Task: estimate the DFT (r2SCAN) result for NiPdSi [P-62m].
Answer: formation energy -0.61 eV/atom

Q: What does DFT (r2SCAN) give for YSc$_{2}$Ge [Pnma] (non-spin-polarized)?
A: The volume is 24.2 Å³/atom.

Q: What does DFT (r2SCAN) give for AgNOF4 [P21/c]?
A: The magnetic moment is 0.00 μB/atom.

Task: estimate the DFT (r2SCAN) result for the (0001) surface of Be$_{7}$B$_{2}$C$_{3}$ [P6$_{3}$mc] (remark: may be polar).
Answer: surface energy 0.89 J/m2

Task: estimate the AFQMC on cohesion (with the RPA's size correction) result for Ag$_{2}$BiIO$_{6}$ [C2/m].
Answer: cohesive energy by AFQMC 3.14 eV per atom and share of the cohesive energy that comes from correlation 76 %

Task: estimate the DFT (r2SCAN) result for the (001) surface of Mg2SiO4 [I-42d].
Answer: surface energy 1.32 J/m2

Task: estimate the r²SCAN+U result for Cr(BF$_{4}$)F$_{2}$ [C2/m].
Answer: largest atomic moment 2.39 μB, magnetisation 0.00 T and lead of parallel spins over the best other order -19 meV per magnetic atom

Q: What does GW (G0W0@r²SCAN) give for NaLi$_{2}$Ti$_{3}$H$_{3}$F$_{18}$ [P1]?
A: The calculated band gap is 9.18 eV.

Q: What does DFT (r2SCAN) give for SrCr$_{3}$Si [R$\bar{3}$m]?
A: The largest atomic moment is 2.44 μB, the magnetisation is 0.00 T and the size of the spin polarisation at Fermi level is 0.00 %.

Q: What does DFT (r2SCAN) give for La$_{2}$AlO$_{4}$ [I4/mmm]?
A: The volume is 12.8 Å³/atom.

Task: estimate the DFT (r2SCAN) result for BaPtI$_{4}$ [I4/mcm].
Answer: magnetic moment 0.00 μB/atom

Q: What does DFT (r2SCAN) give for Sc$_{3}$Rh$_{4}$TiTe$_{4}$ [P$\bar{4}$3m]?
A: The density is 7.51 g/cm³, the energy above competing phases is 72 meV/atom, the cohesive energy is 5.02 eV/atom and the states at Fermi level is 0.22 per eV per atom.

Q: What does DFT (r2SCAN) give for ZrTi$_{2}$Co [Pnma]?
A: The shear modulus is 34 GPa and the Young's modulus is 92 GPa.

Task: estimate the DFT (r2SCAN) result for CaMnTiN3 [Pmmn].
Answer: formation energy -1.29 eV/atom

Q: What does DFT (r2SCAN) give for TcNiSi$_{2}$ [Ibam]?
A: The formation energy is -0.49 eV/atom.

Task: estimate the PBEsol+DMFT at 600 K result for calcite-type VBO$_{3}$ (double counting: following, bands: pbesol, kelvin: 600).
Answer: share of one kind of magnetic ion in the states at the poorer edge of the gap by DMFT 90 %